First-principles data

L11 CuPt, P = 3 GPa by PBEsol => change in volume -1.261 %
BiFe4P [#99] by revPBE => magnetic moment 0.00 μB/atom
AlSe2TaTe2, sheet, +1.5% uniaxial strain along the shortest lattice vector by PBEsol (remark: doubtful) => energy relative to the unstrained cell 1.152 meV/atom
Mn3S2Se [#119], magnetic ordering: ferromagnetic by PBE (remark: doubtful) => density of states within about 0.4 eV of the Fermi level 0.336 states/eV per atom, spin polarisation near the Fermi level -20.38 %